With MACE-MPA-0 (machine-learned potential), we obtain for ordered Mg0.5Zn0.5Hf0.25Zr1.75 (space group I4mm, no. 107) (uniaxial strain ∥ [001]: +3%, transverse dimensions constant) a min. optical phonon freq. at Γ (imag. as negative) of 61.65 cm-1.